Simulation summary

trigonal ordered Cd0.5Hg0.5Se in No. 156, (11-20) facet, film thickness 4.4 Å | PBE | electron affinity χ: 3.99 eV
SnSe2, 2D sheet | HSE06 | electron affinity χ: 5.00 eV
SrMg2CO in P3m1, (11-20) surface, 3.7 Å film | PBEsol | electron affinity χ: 2.97 eV
orthorhombic Ta2O5 in No. 59, (010) facet, film thickness 19.5 Å | HSE06@PBE | electron affinity χ: 4.02 eV; vs measured: Ta2O5 (phase not stated): electron affinity 3.3 eV